Calculated properties

We ran ωB97X-D3(BJ) on the reactant complex of the gas-phase protolysis CuCl + (CH3)3CNH2 → Cu((CH3)3CNH) + HCl (singlet) and found that its d(Cu–Cl) for the bond broken by the reaction is 2.09 angstrom, its MBO of the Cu–Cl bond that breaks in the reaction is 0.96, its d(H–N) for the bond broken by the reaction is 1.02 angstrom, its MBO of the H–N bond that breaks in the reaction is 0.96, its copper–nitrogen distance for the bond that the reaction forms is 1.95 angstrom and its Mayer bond order (MBO) of the Cu–N bond created during the reaction is 0.51.
We ran r2SCAN-D4/SMD//B3LYP-D4 on Si-C bond breaking by acid hydrolysis (H<sub>3</sub>O⁺, aqueous) in the Si(NH<sub>2</sub>)<sub>3</sub>-CH<sub>2</sub>SiH<sub>3</sub> cluster model of SiCN (3 additional explicit water molecules, 1 M etchant, associative mechanism) (remark: this method missed its lab check; probably overstates the barrier, as another protonated group would leave first) and found that its largest free energy barrier at 25 °C measured from the reactants or any preceding minimum is 126.8 kJ mol⁻¹ and its log₁₀(k<sub>TST</sub>/s⁻¹) per bond (25 °C, [etchant] = 1 M) is -9.4.